Calculated properties

thermal ALD growth of Rh on the Rh(211) surface by alternating (η5-C5H5)Rh(η4-C4H6) and O$_3$ pulses, doses: 10 Pa for 2 s then 100 Pa for 10 s, with 5 s purges by a mean-field microkinetic model on RPBE//rev-vdW-DF2 (worse than guessing on published processes) (remark: this model missed its lab check; every site acts as a step edge in the model; the precursor already loosens a ligand as it lands; the model has no sink for the precursor's carbon, so any that stays limits growth; crowding rests on a rough rule; saturation is unsure, as dense layers rebuild the surface; no growth of Rh, with solid RhO2 favoured; that may be false, as this functional puts deposition too far uphill) → net Rh growth per cycle (200 °C) 0.00 atoms/nm²